Simulation summary

Within r2SCAN, the niobium beryllium germanide Nb<sub>2</sub>BeGe [P2<sub>1</sub>/m] is found to have a density of 7.45 g/cc, an E<sub>compound</sub> − E<sub>competing</sub> phases of 165 meV/atom, a cohesive energy of the solid of 5.48 eV atom⁻¹ and an electronic DOS g(E<sub>F</sub>) of 0.28 per eV per atom.
NH<sub>4</sub>CuMoS<sub>4</sub> [I-4] was studied in r2SCAN+rVV10, where its density equals 2.99 g/cc, its E<sub>compound</sub> − E<sub>competing</sub> phases equals 29 meV/atom and its cohesive energy of the solid equals 3.81 eV atom⁻¹. Experimentally, it has a density of 2.93 g/cm³ (tetragonal, X-ray density, X-ray powder diffraction).
CaAg2CdCl6 [R-3] was studied in r2SCAN+rVV10, where its density equals 3.94 g/cc, its E<sub>compound</sub> − E<sub>competing</sub> phases equals 33 meV/atom and its cohesive energy of the solid equals 3.28 eV atom⁻¹.
rock-salt NbC [Fm-3m] was studied in r2SCAN, where its density equals 7.74 g/cc, its E<sub>compound</sub> − E<sub>competing</sub> phases equals 5 meV/atom, its cohesive energy of the solid equals 7.66 eV atom⁻¹ and its electronic DOS g(E<sub>F</sub>) equals 0.35 per eV per atom. When it is measured, the density is 7.82 g/cm³ (cubic, theoretical (fully dense)) and the cohesive energy is 1570 kJ/mol, or 8.136 eV per atom (B1).
Within r2SCAN, the barium strontium niobium oxide BaSrNb<sub>2</sub>O<sub>7</sub> [Cmc2<sub>1</sub>] is found to have a density of 5.47 g/cc, an E<sub>compound</sub> − E<sub>competing</sub> phases of 12 meV/atom and a cohesive energy of the solid of 6.51 eV atom⁻¹.
Within r2SCAN, ordered Mg<sub>0.5</sub>Zn<sub>0.5</sub> [P6<sub>3</sub>/mmc] is found to have a density of 4.23 g/cc, an E<sub>compound</sub> − E<sub>competing</sub> phases of 38 meV/atom, a cohesive energy of the solid of 1.68 eV atom⁻¹ and an electronic DOS g(E<sub>F</sub>) of 0.27 per eV per atom.
Within r2SCAN+rVV10, germanium(II) telluride [Pnma] is found to have a density of 5.86 g/cc, an E<sub>compound</sub> − E<sub>competing</sub> phases of 57 meV/atom and a cohesive energy of the solid of 3.29 eV atom⁻¹. Measurements on GeTe (R3m) find a cohesive energy of 589 kJ/mol (heats of formation). Measurements on GeTe (rhombohedral, R3m) find a density of 6.19 g/cm³.
Within PBEsol, LiZnGa intermetallic [P-6m2] is found to have a density of 5.15 g/cc and an electronic DOS g(E<sub>F</sub>) of 0.22 per eV per atom.
Within r2SCAN+D4, SbSCl [Pna21] is found to have a density of 4.07 g/cc and an E<sub>compound</sub> − E<sub>competing</sub> phases of -8 meV/atom.
spinel trisilicon tetranitride was studied in r2SCAN, where its density equals 4.03 g/cc and its cohesive energy of the solid equals 5.86 eV atom⁻¹. As measured, Si3N4 (Fd-3m) has a density of 4.03 g/cm³ (γ, spinel). As measured, Si3N4 (hexagonal) has a cohesive energy of 5.93 eV per atom (atomization energy from thermochemical data at 298 K).
the indium molybdenum sulfide InMo<sub>2</sub>S<sub>4</sub> [R-3m] was studied in r2SCAN, where its density equals 5.22 g/cc, its E<sub>compound</sub> − E<sub>competing</sub> phases equals 40 meV/atom, its cohesive energy of the solid equals 4.44 eV atom⁻¹ and its electronic DOS g(E<sub>F</sub>) equals 0.47 per eV per atom.
CaOsO3 [Cmcm] was studied in r2SCAN, where its density equals 8.14 g/cc, its E<sub>compound</sub> − E<sub>competing</sub> phases equals 52 meV/atom and its cohesive energy of the solid equals 5.73 eV atom⁻¹.
damiaoite (PtIn<sub>2</sub>) was studied in r2SCAN, where its density equals 10.73 g/cc and its electronic DOS g(E<sub>F</sub>) equals 0.36 per eV per atom. Measurements on it find a density of 10.94 g/cm³ (damiaoite).
Ba2Pt [P-3m1] was studied in r2SCAN+rVV10, where its density equals 5.83 g/cc, its E<sub>compound</sub> − E<sub>competing</sub> phases equals -18 meV/atom, its cohesive energy of the solid equals 4.19 eV atom⁻¹ and its electronic DOS g(E<sub>F</sub>) equals 0.44 per eV per atom.
NaHS [P21/m] was studied in rev-vdW-DF2, where its density equals 1.83 g/cc and its E<sub>compound</sub> − E<sub>competing</sub> phases equals -82 meV/atom. As measured, NaHS (R-3m) has a density of 1.79 g/cm³ (298 K).
Within r2SCAN, the cesium calcium tin oxide Cs<sub>2</sub>CaSnO<sub>4</sub> [Pca2<sub>1</sub>] is found to have a density of 4.57 g/cc, an E<sub>compound</sub> − E<sub>competing</sub> phases of 53 meV/atom and a cohesive energy of the solid of 4.32 eV atom⁻¹.
Within PBEsol, Li<sub>3</sub>CaHg<sub>2</sub> intermetallic [P6/mmm] is found to have a density of 6.16 g/cc and an electronic DOS g(E<sub>F</sub>) of 0.44 per eV per atom.
Within r2SCAN+rVV10, the barium copper arsenide BaCu<sub>2</sub>As<sub>2</sub> [I4/mmm] is found to have a density of 6.73 g/cc, an E<sub>compound</sub> − E<sub>competing</sub> phases of 6 meV/atom, a cohesive energy of the solid of 3.95 eV atom⁻¹ and an electronic DOS g(E<sub>F</sub>) of 0.46 per eV per atom.
germanium(II) sulfide [R3m] was studied in r2SCAN, where its density equals 3.33 g/cc and its cohesive energy of the solid equals 3.62 eV atom⁻¹. Experiment gives GeS (Pnma) a cohesive energy of 715 kJ/mol (heats of formation). Experiment gives GeS (amorphous) a density of 3.31 g/cm³ (red-brown form, specific gravity).
Within r2SCAN, KSbBr<sub>2</sub>F<sub>4</sub> [P4<sub>2</sub>/m] is found to have a density of 3.13 g/cc, an E<sub>compound</sub> − E<sub>competing</sub> phases of 26 meV/atom and a cohesive energy of the solid of 3.32 eV atom⁻¹.
breyite (monocalcium silicate) was studied in r2SCAN, where its density equals 3.08 g/cc, its E<sub>compound</sub> − E<sub>competing</sub> phases equals 14 meV/atom and its cohesive energy of the solid equals 6.32 eV atom⁻¹. As measured, CaSiO3 (P-1) has a density of 2.92 g/cm³ (β (wollastonite)).
Within r2SCAN+rVV10, RbTlSb<sub>2</sub>Te<sub>4</sub> [C2] is found to have a density of 5.52 g/cc, an E<sub>compound</sub> − E<sub>competing</sub> phases of 57 meV/atom and a cohesive energy of the solid of 2.72 eV atom⁻¹.
YbYInH2 [I4mm] was studied in r2SCAN, where its density equals 7.14 g/cc, its E<sub>compound</sub> − E<sub>competing</sub> phases equals -19 meV/atom, its cohesive energy of the solid equals 3.39 eV atom⁻¹ and its electronic DOS g(E<sub>F</sub>) equals 0.59 per eV per atom.
Within r2SCAN, RbSeO<sub>2</sub>F [P2<sub>1</sub>2<sub>1</sub>2<sub>1</sub>] is found to have a density of 3.78 g/cc, an E<sub>compound</sub> − E<sub>competing</sub> phases of 11 meV/atom and a cohesive energy of the solid of 3.61 eV atom⁻¹.